First-principles data

H at the Σ11 STGB (boundary plane (113), tilt axis [1-10]) in fcc Ir, boundary loaded with 1.17 solute atoms per nm² by DFT-r2SCAN (remark: this method missed its lab check) → segregation energy from its most stable site in bulk Ir (negative if bound) (most stable site) -0.43 eV